Within the Bethe-Salpeter equation (on r2SCAN's bands), Ba4Hf7O24PtRa4 (space group P-3m1, #164) is found to have a binding energy of the lowest singlet exciton by the Bethe-Salpeter equation of 1.931 eV, a separation of the lowest singlet from the first that isn't dark of 1535 meV and a height of the lowest singlet exciton above the lowest triplet of 381.5 meV.
Within the Bethe-Salpeter equation (on r2SCAN's bands), BaF6Te (space group P21/m, #11) (gap: G0W0) is found to have a binding energy of the lowest singlet exciton by the Bethe-Salpeter equation of 1.733 eV, a height of the first bright exciton above the lowest singlet of 32 meV, a separation of the lowest singlet from the first that isn't dark of 32 meV, a total oscillator strength of the first bright exciton of 1.26 per nm³, a best-polarised oscillator strength of the first bright exciton of 3.8 per nm³ and a height of the lowest singlet exciton above the lowest triplet of 1461.0 meV.
Within the Bethe-Salpeter equation (on r2SCAN's bands), N2Na2O3 (space group P-1, #2) (gap: G0W0) is found to have a binding energy of the lowest singlet exciton by the Bethe-Salpeter equation of 2.316 eV, a separation of the lowest singlet from the first that isn't dark of 0.000 meV and a height of the lowest singlet exciton above the lowest triplet of 1860.7 meV.
Ca4SnO5 (space group I4/m) was studied in the Bethe-Salpeter equation (on r2SCAN's bands), where its binding energy of the lowest singlet exciton by the Bethe-Salpeter equation equals 0.483 eV, its height of the first bright exciton above the lowest singlet equals 0.000 meV, its separation of the lowest singlet from the first that isn't dark equals 0.000 meV, its total oscillator strength of the first bright exciton equals 4.67 per nm³, its best-polarised oscillator strength of the first bright exciton equals 14.0 per nm³ and its height of the lowest singlet exciton above the lowest triplet equals 239.7 meV.
Within the Bethe-Salpeter equation (on r2SCAN's bands), Al2LuO6Sc (space group Pmn21, #31) (gap: HSE06) is found to have a binding energy of the lowest singlet exciton by the Bethe-Salpeter equation of 1.124 eV, a height of the first bright exciton above the lowest singlet of 3 meV, a separation of the lowest singlet from the first that isn't dark of 3 meV, a total oscillator strength of the first bright exciton of 0.23 per nm³, a best-polarised oscillator strength of the first bright exciton of 0.7 per nm³ and a height of the lowest singlet exciton above the lowest triplet of 154.8 meV.
BaO6SnWZn (space group R3m, #160) was studied in the Bethe-Salpeter equation (on r2SCAN's bands), where its binding energy of the lowest singlet exciton by the Bethe-Salpeter equation equals 0.727 eV, its height of the lowest singlet exciton above the lowest triplet equals 116.2 meV, its best-polarised oscillator strength of the first bright exciton equals 1.7 per nm³, its total oscillator strength of the first bright exciton equals 0.57 per nm³, its separation of the lowest singlet from the first that isn't dark equals 0.000 meV and its separation of the first bright exciton from the lowest singlet equals 0.000 meV.
Within the Bethe-Salpeter equation (on r2SCAN's bands), O3SbSr (space group R-3, #148) (gap: G0W0) is found to have a binding energy of the lowest singlet exciton by the Bethe-Salpeter equation of 0.281 eV, a separation of the first bright exciton from the lowest singlet of 0.000 meV, a separation of the lowest singlet from the first that isn't dark of 0.000 meV, a total oscillator strength of the first bright exciton of 3.56 per nm³, a best-polarised oscillator strength of the first bright exciton of 5.3 per nm³ and a height of the lowest singlet exciton above the lowest triplet of 251.9 meV.
Within the Bethe-Salpeter equation (on r2SCAN's bands), Mg3Na3Sc3Se8Te (space group Cm, #8) (gap: G0W0) is found to have a binding energy of the lowest singlet exciton by the Bethe-Salpeter equation of 0.364 eV, a total oscillator strength of the first bright exciton of 1.94 per nm³, a best-polarised oscillator strength of the first bright exciton of 2.9 per nm³ and a height of the lowest singlet exciton above the lowest triplet of 24.6 meV.